Computed values

## cubic MnRhCoSi (F-43m, cubic)
DFT (PBEsol) results
lowest ω_opt(Γ) (< 0 if imaginary): 225.8 cm⁻¹

## Sb3Te2 (R-3m)
PET-OMat-S (machine-learned potential) results
remark: doubtful: it relaxed to a cell whose proportions differ from the given one's by over 8%
lowest ω_opt(Γ) (< 0 if imaginary): 31.80 cm⁻¹

## rhombohedral YAgSSe (R-3m, rhombohedral)
DFT (PBEsol) results
lowest ω_opt(Γ) (< 0 if imaginary): 50.75 cm⁻¹

## tetragonal Ca4ZrPd5 (P4/mmm, tetragonal)
DFT (PBEsol) results
lowest ω_opt(Γ) (< 0 if imaginary): 36.19 cm⁻¹

## HfRuCoAl (F-43m)
DFT (PBEsol) results
lowest ω_opt(Γ) (< 0 if imaginary): 197.5 cm⁻¹

## Sn2GeSi2 (C2/m)
DFT (r2SCAN) results
lowest ω_opt(Γ) (< 0 if imaginary): 42.95 cm⁻¹

## tetragonal TiZnBi (I4/mmm, tetragonal)
PET-OMat-S (machine-learned potential) results
lowest ω_opt(Γ) (< 0 if imaginary): 55.12 cm⁻¹

## SrCaAg (C2/m)
PET-OMat-S (machine-learned potential) results
lowest ω_opt(Γ) (< 0 if imaginary): 56.08 cm⁻¹

## tetragonal Ti4TaN4 (I4/m, tetragonal)
DFT (PBEsol) results
lowest ω_opt(Γ) (< 0 if imaginary): 169.6 cm⁻¹

## monoclinic Mg5VO6 (C2/m, monoclinic)
DFT (PBEsol) results
lowest ω_opt(Γ) (< 0 if imaginary): 263.8 cm⁻¹

## Ca2Pd3Sb (P63/mmc)
DFT (PBEsol) results
lowest ω_opt(Γ) (< 0 if imaginary): 59.94 cm⁻¹

## tetragonal LaRh2Si2N (I4/mmm, tetragonal)
DFT (PBEsol) results
lowest ω_opt(Γ) (< 0 if imaginary): 106.3 cm⁻¹

## tetragonal Ti2FePt (P4/mmm, tetragonal)
DFT (PBEsol) results
lowest ω_opt(Γ) (< 0 if imaginary): 92.25 cm⁻¹

## KIrS2 (R-3m)
DFT (PBEsol) results
lowest ω_opt(Γ) (< 0 if imaginary): 109.1 cm⁻¹

## monoclinic Y2Ta2C3 (C2/m, monoclinic)
SevenNet-0 (machine-learned potential) results
lowest ω_opt(Γ) (< 0 if imaginary): 94.55 cm⁻¹

## rhombohedral Sc4PtNi3 (R-3m, rhombohedral)
MACE-MPA-0 (machine-learned potential) results
lowest ω_opt(Γ) (< 0 if imaginary): 77.05 cm⁻¹

## orthorhombic Ba2MgBi2 (Cmc21, orthorhombic)
DFT (PBEsol) results
lowest ω_opt(Γ) (< 0 if imaginary): 40.18 cm⁻¹

## tetragonal Rh5Ni (P4/mmm, tetragonal)
DFT (PBEsol) results
lowest ω_opt(Γ) (< 0 if imaginary): 101.1 cm⁻¹

## triclinic HfZr3Nb (P-1, triclinic)
SevenNet-l3i5 (machine-learned potential) results
lowest ω_opt(Γ) (< 0 if imaginary): 22.82 cm⁻¹

## orthorhombic YWN2 (Pnma, orthorhombic)
DFT (PBEsol) results
lowest ω_opt(Γ) (< 0 if imaginary): 81.82 cm⁻¹

## orthorhombic BaNiGe (Cmce, orthorhombic)
DFT (PBEsol) results
lowest ω_opt(Γ) (< 0 if imaginary): 32.75 cm⁻¹

## Zr3Au3Cu2 (P-62m)
DFT (PBEsol) results
lowest ω_opt(Γ) (< 0 if imaginary): 74.40 cm⁻¹

## rhombohedral Cu2TeBr6 (R-3, rhombohedral)
rVV10 results
lowest ω_opt(Γ) (< 0 if imaginary): 42.08 cm⁻¹

## tetragonal La5Cu4Zn (P4/mmm, tetragonal)
DFT (PBEsol) results
lowest ω_opt(Γ) (< 0 if imaginary): 30.81 cm⁻¹